Within DFT (PBE), an AgCl(10-10) slab (P63mc, hexagonal) (10.9 Å film) is found to have an E_vac − E_CBM of 4.82 eV. In experiments on AgCl (Fm-3m), the electron affinity is 3 eV.